Computed values

DFT-r2SCAN gives O at the C site with added H near the interface between SiO2 and 4H-SiC(11-20) (depth 2.5 Å in 4H-SiC, interface 1) (remark: one site in one model; a metastable level in HSE06; the same calculation in HSE06 missed its lab check) a +1/0 CTL referenced to the 4H-SiC VBM of 2.53 eV and a 0/-1 CTL referenced to the 4H-SiC VBM of 2.01 eV.